Computed values

splitting of chemisorbed SiHCH₃ into adsorbed SiCH₃ and a hydrogen adatom on Si-terminated C54-type TiSi₂(111)
functional: optB88-vdW//rev-vdW-DF2
remark: not checked against measurements
reaction energy with each species adsorbed separately: 0.02 eV

a free-standing (011) film of 8 cation layers cut from polar orthorhombic (Pca21) HfO2, polar axis c, with 1 × (O²⁻ added on the positive face and O²⁻ taken off on the negative face) per 37 Å² cell
functional: r²SCAN+rVV10
remark: not checked against measurements; it may have no barrier to the lower form; only metastable
mean cation q$_{Bader}$ (cation layer 1 from the +P face): 2.55 e
mean cation q$_{Bader}$ (cation layer 2 from the +P face): 2.62 e
mean cation q$_{Bader}$ (cation layer 3 from the +P face): 2.66 e
mean cation q$_{Bader}$ (cation layer 4 from the +P face): 2.66 e
mean cation q$_{Bader}$ (cation layer 5 from the +P face): 2.66 e
mean cation q$_{Bader}$ (cation layer 6 from the +P face): 2.64 e

InGaZnO$_4$ in P2/m, interstitial hydrogen (H$_{\mathrm{i}}$), Ga and Zn ordered in rows, charge +1, C1 but nearly Cs symmetry, local vibrational mode: the 3rd highest of 3, a bend or wag of H across its bond to O
functional: RPBE at r²SCAN's lattice
remark: may lie within the host's longitudinal optical band
mode frequency (harmonic): 702 1/cm

C-type Sc$_2$O$_3$, chlorine atom occupying an oxygen lattice site (Cl$_{\mathrm{O}}$)
functional: r²SCAN with HSE06 band edges
remark: such peaks were too low in GaN; this method missed its lab check on levels
luminescence peak if a centre of charge 0 captures a hole radiatively: 3.78 eV

HfF$_4$(100) + 1 HfF$_4$ unit, reaction Hf* + 4 F* + 3 SiBr4(g) → HfFBr3(g) + 3 SiFBr3(g) at the added Hf atom (originally bonded to 6 F), surface unit cell of 1.52 nm²
functional: HSE06-D3(BJ)//r²SCAN+rVV10
remark: r2SCAN+rVV10 missed its lab check on which materials etch
total reaction energy per atom removed: 0.80 eV

SiH2(NEt2)2 adsorbed on bare monoclinic ZrO2(-111), molecular adsorbate, areal density 0.75 nm⁻²
functional: rev-vdW-DF2//r²SCAN+rVV10
remark: not checked against measurements
adsorbate binding energy E$_b$ (more negative = stronger binding): -1.59 eV

gas-phase reaction AlH2(CH3CH(CH3)O) → AlH2(CH3) + CH3CHO
functional: rev-vdW-DF2//PBE0-D3(BJ)
remark: the same calculation in ωB97M-V missed its lab check on main-group barriers; the saddle lies below the separated products
ΔH‡(298 K), single step: 140.5 kJ/mol

Sr + Pb system (two neutral atoms in free space), head-on impact, CM-frame energies, lowest electronic state obtained
functional: scalar-relativistic MP2
remark: not checked against measurements; lacks spin-orbit coupling, which matters here
closest-approach distance at 1 eV: 2.465 Å
closest-approach distance at 3 eV: 2.255 Å
closest-approach distance at 10 eV: 1.911 Å
closest-approach distance at 30 eV: 1.596 Å
closest-approach distance at 100 eV: 1.262 Å

regular Hf-O bond near the a-HfO$_2$/a-InGaZnO$_4$ interface, 1.5 Å into the amorphous HfO2 from interface 2, total charge 0, reaction: Hf-O + H2 → Hf-H + H-O
functional: DFT-HSE06
remark: one path at one site in one model; an end point may not be fully relaxed; not checked against measurements
initial-state energy relative to the isolated neutral site and gas-phase H$_2$: 1.52 eV
apparent activation energy relative to the separated neutral site and gas-phase H$_2$: 2.23 eV
E$_{FS}$ relative to neutral site + H$_2$(g): 1.84 eV

F + Ne system (two neutral atoms in free space), head-on impact, CM-frame energies, lowest electronic state obtained
functional: scalar-relativistic ωB97M-V
remark: not checked against measurements
closest-approach distance at 1 eV: 1.665 Å
closest-approach distance at 3 eV: 1.440 Å
closest-approach distance at 10 eV: 1.191 Å
closest-approach distance at 30 eV: 0.899 Å
closest-approach distance at 100 eV: 0.645 Å
closest-approach distance at 300 eV: 0.4657 Å

bare Ru(0001), reaction [C6H13S]* + Hf(NMe2)4 → NMe2* + [C6H13S]Hf(NMe2)3 (Hf(NMe2)4 = tetrakis(dimethylamido)hafnium) at a full inhibitor layer of hexanethiol (bound by HexSH → C6H13S* + ½ H2; 5.7 per nm²), 1.57 nm² cell
functional: rev-vdW-DF2//r²SCAN+rVV10
remark: not checked against measurements; from a constrained structure, not a true saddle
transition-state energy referenced to the reactants at infinite separation: 7.47 eV
barrier height measured from the adsorbed state: 7.88 eV

the gas-phase reaction SeMe(OH) → SeMe + OH
functional: PBE0-D3(BJ)
remark: not checked against measurements
bond dissociation energy at 298 K (as an enthalpy): 260.0 kJ/mol
reaction entropy at 298 K and 1 bar: 135 J/(mol K)

amorphous-phase Al$_2$O$_3$, θ(F) = 7.2 nm⁻², reaction Al* + 3 F* + 2 H2(g) → Al vacancy + AlH2F(g) + 2 HF(g) at a top Al atom (originally bonded to 2 O and 2 F), surface unit cell of 1.11 nm²
functional: ωB97M-V//r²SCAN+rVV10
remark: r2SCAN+rVV10 missed its lab check on which materials etch; one patch of a glass that a learned potential made; the surface is metastable, as it has a lower form
total reaction energy per atom removed: 6.42 eV

the gas-phase dissociative ionization e⁻ + MeOH → OCH3 + H⁺ + 2 e⁻, parent molecule: methanol
functional: ωB97M-V//ωB97X-D3(BJ)
E$_{th}$ (thermochemical, 0 K): 17.80 eV

solid Al(C8H19N2)Cl2 (C8H19N2 has SMILES CN(C)CC[N-]C(C)(C)C), crystalline molecular solid of P21 symmetry, 2 formula units per primitive unit cell
functional: PBE0-D4//rev-vdW-DF2
remark: the same calculation in rev-vdW-DF2 missed its lab check on differences between like compounds
sublimation energy excluding zero-point and thermal contributions: 101.9 kJ/mol
ΔH$_{sub}$(298 K) estimated as ΔE$_{static}$ − 2RT: 96.9 kJ/mol
D4 dispersion correction to the static sublimation energy: 88.9 kJ/mol

otherwise adsorbate-free GaN(10$\bar{1}$0) surface, reaction CH3* + H* → CH2* + H2(g) (elimination from an adsorbed fragment; the group's H leaves with the other site's H) at two bonded surface atoms (Ga-CH3 and N-H), surface cell area 1.32 nm²
functional: HSE06-D3(BJ)//r²SCAN+rVV10
remark: not checked against measurements
forward reaction barrier, E$_a$,fwd: 4.84 eV

gas-phase DI channel e⁻ + WClBr₃ → 2e⁻ + WBr₃⁺ + Cl
functional: r²SCAN-D4//ωB97X-D3(BJ)
remark: not checked against measurements; a ground state's spin is unsure
E$_{th}$ (thermochemical, 0 K): 11.87 eV

amorphous In-Ga-Zn-O (In:Ga:Zn = 2:1:1), In atom (bonded to 5 O; 3.18 Å from the defect) at an O vacancy (charge +2; the missing O was bonded to 2 In and 2 Zn; nearest metals Zn at 2.2 Å, Zn at 2.4 Å, In at 2.5 Å, In at 2.7 Å and Ga at 2.9 Å)
functional: DFT-r2SCAN
remark: not checked against measurements; a learned potential made the glass; includes a lasting rearrangement of the glass; without the cell's charged background, about 0.2 eV higher per unit of positive charge; with the core hole its sign may differ
ΔE$_B$(In 1s, initial state) with respect to the pristine-film In average: 0.49 eV
initial-state In 1s core-level binding energy shift relative to the same atom in the defect-free structure: 0.27 eV

Si$_4$O$_5$N$_2$/Si(001) interface, N dangling bond (backed by two Si) with S in place of the N (charge 0; 4.8 Å into the amorphous Si4O5N2 from the interface; nearest its centre are S at 0.0 Å, Si at 2.1 Å and Si at 2.1 Å) in a stack
functional: PBEsol on HSE06 geometries
remark: atoms' shifts narrowly missed their lab check; one small model of the interface
defect-induced O 1s BE shift without final-state effects (one atom 3.8 Å from the defect center, lower signed value of the 2 site types there): -0.05 eV
initial-state ΔBE(O 1s) due to the defect (single atom, higher ΔBE of 2 site types 3.8 Å from defect center): 0.03 eV
Si 2p ΔBE due to the defect (initial state, single atom, r = 3.8 Å from the defect centre): 0.06 eV
O 1s ΔBE due to the defect (initial state, single atom, r = 3.9 Å from the defect centre): -0.05 eV

the aqueous oxidation of the Si-Ge bond of SiHF2-GeH3 (a cluster model of SiGe) by peracetic acid, 3 further explicit waters, etchant at 1 mol/L, multistep oxidation
functional: LC-ωPBE-D3(BJ)/SMD//B3LYP-D4
remark: this method missed its lab check; the change with temperature is unreliable; ωB97M-V's barriers for Ge and SiGe are far above those from measured etch rates
log10 of the per-bond transition state theory rate in s⁻¹ at 80 °C in 1 M etchant: 1.9

monoclinic ZrO$_2$ in P21/c symmetry with an Si fraction of 6.25% on the cation sites, dopants occupying neighbouring cation planes in turn, the planes normal to c of the polar phase, relaxed lattice, Zr$_{30}$Si$_2$O$_{64}$ simulation cell
functional: r²SCAN+rVV10
remark: the monoclinic phase is strongly distorted
average clamped static dielectric constant: 18.9
smallest principal static relative permittivity, strain-clamped: 16.1
median principal value of the static relative permittivity tensor, constant strain: 19.0
maximum principal value of the clamped static dielectric tensor (constant strain): 21.7

a-HfO$_2$ and a-SiO$_2$ between two TiN(001) electrodes (+1.7 O/nm²), N atom (bonded to 5 Ti at 2.06 to 2.15 Å; 2.4 Å from the defect's centre; in the electrode's outer plane against the amorphous HfO2) at Al on Hf's site (2.4 Å into the amorphous HfO2 from the electrode's outer plane) in a stack
functional: PBEsol ΔSCF on r²SCAN geometries
remark: atoms' shifts narrowly missed their lab check; one small model of the interface; includes a wider rearrangement of the stack
E$_B$(N 1s, with defect) − E$_B$(N 1s, same atom without defect): -0.11 eV
N 1s chemical shift due to initial-state effects, relative to the same atom in the defect-free system: -0.14 eV
N 1s ΔBE, final-state part (with defect minus without, same atom): 0.03 eV

silanol-terminated SiO$_2$ (α-cristobalite, (101) face) with 4.9 single ≡Si–OH sites per nm², surface O atom (bonded to H and Si, and to La of the adsorbate; 0.1 Å above the adsorbate-free surface's top heavy atom) beside the adsorbed product of the step La-O-H* + HfCl4 → La-O-HfCl3* + HCl (earlier: LaCp3 binds at O-H and loses Cp as CpH, then H2O replaces the grafted group's Cp with OH, releasing CpH (twice)), at a coverage of 0.61/nm²
functional: r²SCAN+rVV10
remark: the product may have lower forms
bond length d(O-H): 0.96 Å
bond length d(O-Si): 1.64 Å
O(surface)-La(adsorbate) bond distance: 2.69 Å

4H-SiC, boron atom occupying a carbon lattice site (B$_{\mathrm{C}}$), 4H polytype, charge +1, spin 1, on the quasi-cubic site of C, about Cs symmetry, nucleus: Si with 3 C at 1.87 to 1.88 Å and 1 B at 2.01 Å, 2.01 Å from the atom with the most spin
functional: r²SCAN on HSE06 geometries
remark: the ground state is unsure
Voronoi atomic spin population ρ: 0.064 electrons

diamond-cubic Ge in Fd-3m, interstitial Al, charge +1, no free-carrier scattering, 1e20 defects/cm³
functional: PBEsol (partly with r²SCAN force constants) + T-matrix and Boltzmann transport
remark: the same calculation in r2SCAN missed its lab check on dopants that give free carriers; from a small supercell, whose images affect the defect strongly; the host's gap nearly or wholly closes in this functional
mean phonon-defect scattering rate at 0.5 THz (force-constant perturbation only): 0.032 ns⁻¹
mean phonon-defect scattering rate at 1 THz (force-constant perturbation only): 0.51 ns⁻¹
mean phonon-defect scattering rate at 1.5 THz (force-constant perturbation only): 9.6 ns⁻¹
mean phonon-defect scattering rate at 2 THz (force-constant perturbation only): 35 ns⁻¹
mean phonon-defect scattering rate at 3 THz (force-constant perturbation only): 41 ns⁻¹
mean phonon-defect scattering rate at 4 THz (force-constant perturbation only): 150 ns⁻¹

Xe + Hf system (two neutral atoms in free space), energetically most favorable electronic state identified
functional: scalar-relativistic r²SCAN
energy gap between the two lowest electronic configurations found at 1.5 Å: 0.41 eV
energy gap between the two lowest electronic configurations found at 1.6 Å: 0.35 eV
energy gap between the two lowest electronic configurations found at 1.8 Å: 0.07 eV
energy gap between the two lowest electronic configurations found at 2 Å: 0.05 eV
energy gap between the two lowest electronic configurations found at 2.2 Å: 0.04 eV
energy gap between the two lowest electronic configurations found at 2.6 Å: 0.05 eV

gaseous IrHCl2, name: dichlorohydridoiridium
functional: ωB97M-V without VV10//ωB97X-D3(BJ)
μ$_{tot}$: 0.16 D

zinc blende AlN with Ca on 8.33% of the cation sites and V on 4.17% of the cation sites, stress-free, one quasi-random Al42Ca4V2N48 cell
functional: DFT-PBEsol
remark: not checked against measurements
total energy relative to the wurtzite structure: 96.9 meV per formula unit

the reaction acac* + N2H4* → Hacac* + NH2NH* on Mo(111), Hacac: acetylacetone (enol), acac: acetylacetonate
functional: r²SCAN+rVV10//rev-vdW-DF2
remark: the same calculation in rev-vdW-DF2 missed its lab check
E$_{act}$ vs. separately adsorbed reactants: 0.55 eV

electron-induced loss of a singly charged hydrogen cation from gas-phase SiHFClBr leaving neutral SiFClBr and 2 free electrons
functional: r²SCAN-D4//ωB97X-D3(BJ)
remark: not checked against measurements
E$_{th}$ (thermochemical, 0 K): 17.34 eV

H$_2$O$_2$ on the bare p(2×2)-reconstructed Si(100) surface with buckled dimers, molecular adsorbate, areal density 0.85 nm⁻²
functional: HSE06-D3//r²SCAN+rVV10
remark: the same calculation in r2SCAN+rVV10 missed its lab check; at best metastable, as a reacted form is lower in r2SCAN+rVV10
adsorbate binding energy E$_b$ (more negative = stronger binding): -0.95 eV

gaseous HfH2, name: hafnium dihydride
functional: ωB97M-V//ωB97X-D3(BJ)
remark: spin-contaminated
ground-state spin multiplicity (2S + 1): 1